Task: estimate the DFT (r2SCAN) result for Au5CdAl2 (Immm).
Answer: formation energy -0.29 eV atom⁻¹

Task: estimate the r2SCAN+U result for Ca2Cu3O5 (Cmmm).
Answer: formation energy -1.79 eV atom⁻¹

Q: What does r2SCAN+rVV10 give for CoTa3S6 (P6_322)?
A: The formation energy is -1.19 eV atom⁻¹.

Task: estimate the r2SCAN+rVV10 result for ScInS3 (R3m).
Answer: formation energy -1.44 eV atom⁻¹